monoclinic Na2 S2 Zn1 (P2₁/c)
functional: DFT-r2SCAN
dNN(Zn–S): 2.27 Å
dNN(Na–S): 2.79 Å

NaInBr2 (Fd-3m)
functional: r2SCAN+rVV10
n(In 5s) per atom summed over filled states: 1.9
centre of gravity of the occupied In 5s states with respect to the top of the valence band: -2.34 eV
n(In 5p) per atom summed over filled states: 0.8
n(Br 4p) per atom summed over filled states: 5.5
centre of gravity of the occupied Br 4p states with respect to the top of the valence band: -2.38 eV

rhombohedral Ni1 O8 S2 (R3)
functional: r2SCAN+U
n(Ni 3d) per atom summed over filled states: 8.1
centre of gravity of the occupied Ni 3d states with respect to the top of the valence band: -2.56 eV
n(S 3p) per atom summed over filled states: 1.2
centre of gravity of the occupied S 3p states with respect to the top of the valence band: -6.15 eV
n(O 2p) per atom summed over filled states: 4.8
centre of gravity of the occupied O 2p states with respect to the top of the valence band: -3.19 eV

hexagonal Au2 Rh1 Zn3 Zr3 (P6̄2m)
functional: DFT-r2SCAN
E_form: -0.56 eV per atom

hexagonal Ag3 La3 Mg2 (P6₃/mcm)
functional: DFT-r2SCAN
dNN(La–Ag): 3.01 Å
NN Mg–Mg separation: 3.03 Å

orthorhombic Mg1 Ni1 O4 Pd1 (Imma)
functional: r2SCAN+U
C11: 234 GPa
C12: 99.1 GPa
C13: 138 GPa
C22: 299 GPa
C23: 140 GPa
C33: 214 GPa

tetragonal Ag1 Li1 O4 Sr2 (P4/mmm)
functional: DFT-r2SCAN
energy above the convex hull: 0.0 meV atom⁻¹
cohesion energy: 4.43 eV per atom
density ρ: 5.31 g/cc

monoclinic Cu4 Zn4 Zr3 (C2/m)
functional: DFT-r2SCAN
spectral width of the indefinite-permittivity range: 0.00 eV
avg. Im ε_inter for λ from 800 to 2500 nm: 39

orthorhombic Ce1 Cs1 Cu1 S3 (Cmcm)
functional: r2SCAN + spin-orbit coupling
SOC-induced valence-band spin splitting: 0.00 meV
spin-splitting coefficient αVB: 0.00 eV Å
magnitude of the conduction-band spin splitting: 0.00 meV
k-linear conduction-band spin-splitting coefficient: 0.00 eV Å

tetragonal As3 Au1 Ca2 Pd4 (P4̄m2)
functional: DFT-r2SCAN
ρλ along the worst axis: 15.9 ×10⁻¹⁶ Ω m²

monoclinic Ni2 Pd1 Te3 (P2₁/m)
functional: DFT-HSE06
calculated band gap: 0.00 eV

gamma-zinc chloride
functional: r2SCAN+rVV10
bulk-to-shear modulus ratio: 1.97
P-wave velocity VP: 3.33 km s⁻¹
transverse speed of sound: 1.83 km s⁻¹
average sound velocity: 2.04 km s⁻¹
θD: 212 K
minimum lattice thermal conductivity κ_min: 0.47 W/mK